First-principles data

formula & case & functional & remark & result \\
\hline
H-covered Si(001)-2×1, with its top layer of Ge & reaction H* + H* → H2(g) (recombinative desorption) at the two atoms of one dimer (Ge-H and Ge-H), 2.36 nm² cell & transition-state theory on RPBE//r2SCAN+rVV10 & r2SCAN+rVV10 missed its lab check on barriers & log10(k/s⁻¹) at 400 °C -1.4; log10(k/s⁻¹) at 600 °C 2.1; log10(k/s⁻¹) at 800 °C 4.3; log10(k/s⁻¹) at 1000 °C 5.8 \\
Si(001)-(2×1) with SB steps lacking rebonded edge atoms and H passivation away from the reaction site & reaction AsH2* + H* → AsH* + H2(g) (elimination from an adsorbed fragment; the group's H leaves with the other site's H, and its As atom bonds to that site) at two neighbouring atoms of a step's edge (Si-AsH2 and Si-H), 4.73 nm² cell & transition-state theory on r2SCAN+rVV10 & not checked against measurements & log10(k/s⁻¹) from the start of the reaction path at 400 °C -0.7; log10(k/s⁻¹) from the start of the reaction path at 600 °C 2.7; log10(k/s⁻¹) from the start of the reaction path at 800 °C 4.8; log10(k/s⁻¹) from the start of the reaction path at 1000 °C 6.3 \\
α-cristobalite SiO$_{2}$(101) with a single-silanol density of 4.9 × 10^14 cm⁻² & etch step (*NH)3SiF + HF(g) + H2O(g) → (*NH)2SiF2 + *NH2 + H2O(g) (HF breaking the Si-N back bond, with H2O as the proton's relay; NH in place of three of the site's O neighbours), 1.63 nm² cell & transition-state theory on ωB97M-V//r2SCAN+rVV10 & r2SCAN+rVV10 missed its lab check on barriers; a lower path may exist & log10 of the first-order rate constant in s⁻¹ for reaction of the adsorbed reactant at 25 °C -11.2; log10 of the first-order rate constant in s⁻¹ for reaction of the adsorbed reactant at 250 °C -1.5; log10 of the first-order rate constant in s⁻¹ for reaction of the adsorbed reactant at 600 °C 3.5 \\